Calculated properties

Compound, Space group, System, Theory, Result
A15 Ti3Ir, -, "substitutional Au impurity at the Ir site, 1 in 8", DFT (LDA), "near-Fermi-level density of states (DOS, window half-width ≈ 0.4 eV) 1.350 states/eV per atom"
Sr2CaInN, P4/mmm, "substitutional Pb impurity at the Sr site, 1 in 16", DFT-PBEsol, "near-Fermi-level density of states (DOS, window half-width ≈ 0.4 eV) 0.791 states/eV per atom"
HfMnIr2, Pmmm, "neutral Hf antisite on the Ir site (site 2 of 2), 32-atom cell", DFT-PBEsol, "near-Fermi-level density of states (DOS, window half-width ≈ 0.4 eV) 0.642 states/eV per atom; total magnetic moment per cell 0.000 μB; highest spin moment of any atom 3.165 μB"
Sc2Hf2N3, P-1, "neutral Sc antisite on the Hf site, 28-atom cell", DFT-r2SCAN, "near-Fermi-level density of states (DOS, window half-width ≈ 0.4 eV) 0.310 states/eV per atom"
Ti2Ni2Zn3, R-3m, "Pt substituting for Ni, 1 in 8", DFT-PBEsol, "near-Fermi-level density of states (DOS, window half-width ≈ 0.4 eV) 0.499 states/eV per atom"
Nb3Ir4Zn, P4/mmm, "substitutional Ni impurity at the Ir site (next to 4 Ir and 8 Nb), 1 in 16", DFT-PBEsol, "near-Fermi-level density of states (DOS, window half-width ≈ 0.4 eV) 0.772 states/eV per atom"
HfCrAlC, P-6m2, "neutral Hf vacancy, 32-atom cell", rev-vdW-DF2, "near-Fermi-level density of states (DOS, window half-width ≈ 0.4 eV) 0.639 states/eV per atom; DOS spin polarization near EF 26.33 %; total magnetic moment per cell 10.52 μB; highest spin moment of any atom 1.896 μB"
Y3Zn2Ga, P-3m1, "neutral vacant Ga site, 36-atom cell", DFT-PBEsol, "near-Fermi-level density of states (DOS, window half-width ≈ 0.4 eV) 0.845 states/eV per atom"
V5S8, C2/m, "substitutional Zn impurity at the vanadium site (site 1 of 3), 1 in 10", DFT-PBEsol, "near-Fermi-level density of states (DOS, window half-width ≈ 0.4 eV) 0.669 states/eV per atom; DOS spin polarization near EF 8.79 %; total magnetic moment per cell 0.619 μB; highest spin moment of any atom 1.332 μB"
LaNi2Al3, P6/mmm, "neutral Ni vacancy, 54-atom cell", DFT-PBEsol, "near-Fermi-level density of states (DOS, window half-width ≈ 0.4 eV) 0.635 states/eV per atom"
MoCoP, Pnma, -, SCAN+rVV10, "near-Fermi-level density of states (DOS, window half-width ≈ 0.4 eV) 0.598 states/eV per atom"
SrLa2InN, P2/m, -, DFT-r2SCAN, "near-Fermi-level density of states (DOS, window half-width ≈ 0.4 eV) 0.496 states/eV per atom"